Computed values

Si (silicon) [Fd-3m], periodically ordered alloy containing 1 Ge_Si per 16 Si lattice sites, Si15Ge (F-43m), uncharged cell, stretched in the [111] direction with all other strains free to relax / r²SCAN (remark: on a coarse k-mesh that may miss the band edges) / band gap (from the highest filled to the lowest empty level, so zero if the guest adds carriers, at r2SCAN's highest stress): 0.00 eV
cubic BN (boron nitride) [F-43m], pure shear stress on the (111) plane in the [1-10] direction / r²SCAN (remark: on a coarse k-mesh that may miss the band edges) / band gap (at r2SCAN's highest stress): 1.37 eV
cubic Ge (germanium) [Fd-3m], tensile loading in the [221] direction, uniaxial stress state / HSE06 on r2SCAN geometries (remark: on a coarse k-mesh that may miss the band edges) / band gap (at r2SCAN's highest stress): 0.00 eV
cubic SiC (silicon carbide) [F-43m], pure shear stress on the (111) plane in the [1-10] direction / r²SCAN (remark: on a k-mesh that may miss the band edges) / theoretical band gap (at 0% shear strain): 1.72 eV / theoretical band gap (at 1.4% shear strain): 1.60 eV / theoretical band gap (at 3.5% shear strain): 1.42 eV / theoretical band gap (at 7% shear strain): 1.10 eV / theoretical band gap (at 10.5% shear strain): 0.78 eV / theoretical band gap (at 14% shear strain): 0.45 eV
tetragonal TiO2 (titanium dioxide) [P4_2/mnm], mode I cleavage on (100), rutile structure, cleaved between atomic layers 0.50 Å apart, both surfaces O-terminated / r²SCAN (remark: on a k-mesh that may miss the band edges) / theoretical band gap (at a rigid opening of 1.05 Å): 2.32 eV / theoretical band gap (at a rigid opening of 1.4 Å): 2.33 eV / theoretical band gap (at a rigid opening of 1.9 Å): 2.33 eV / theoretical band gap (at a rigid opening of 2.6 Å): 2.33 eV / theoretical band gap (at a rigid opening of 3.6 Å): 2.34 eV
monoclinic Ga2O3 (gallium oxide) [C2/m], β-Ga₂O₃ prototype, setting b < c < a, β = 104°, shear in the (100)[001] slip system, other σij = 0 / r²SCAN (remark: on a coarse k-mesh that may miss the band edges) / band gap (at r2SCAN's highest stress): 2.20 eV
cubic GaAs (gallium arsenide) [F-43m], pure shear stress on the (001) plane in the [100] direction / HSE06 on r2SCAN geometries (remark: on a coarse k-mesh that may miss the band edges) / band gap (at r2SCAN's highest stress): 0.00 eV
SiO2 [P3121], α-quartz structure, in tension along [10-1-1], other stresses relaxed / r²SCAN (remark: the indices depend on the axes' setting, which may be turned 180° about c from the usual one; on a coarse k-mesh that may miss the band edges) / band gap (at r2SCAN's highest stress): 6.27 eV
C [Fd-3m], in shear on (110) along [1-10], other stresses relaxed / r²SCAN (remark: on a k-mesh that may miss the band edges) / theoretical band gap (at 0% shear strain): 4.36 eV / theoretical band gap (at 1.4% shear strain): 4.08 eV / theoretical band gap (at 3.5% shear strain): 3.64 eV / theoretical band gap (at 7% shear strain): 2.92 eV / theoretical band gap (at 10.5% shear strain): 2.20 eV / theoretical band gap (at 14% shear strain): 1.47 eV
cubic GaP (gallium phosphide) [F-43m], tensile loading in the [100] direction, uniaxial stress state / HSE06 on r2SCAN geometries (remark: on a coarse k-mesh that may miss the band edges) / band gap (at r2SCAN's highest stress): 0.00 eV
the Σ7 (111) twist grain boundary in rock-salt MgO / HSE (remark: from thin grains and few k-points, so it can be tenths of an eV off; the two grains' band edges are offset, which narrows the gap) / theoretical band gap: 5.50 eV / highest occupied level relative to the bulk valence band maximum: 0.02 eV / lowest empty level relative to the bulk conduction band minimum: -0.06 eV
AlN (aluminum nitride) [P6_3mc], periodically ordered alloy containing 1 B_Al per 8 Al lattice sites, B4 parent lattice, cell formula Al7BN8, cell symmetry P3m1, total charge 0, tensile axis [0001], uniaxial stress conditions / HSE06 on r2SCAN geometries (remark: on a coarse k-mesh that may miss the band edges) / band gap (from the highest filled to the lowest empty level, so zero if the guest adds carriers, at r2SCAN's highest stress): 4.83 eV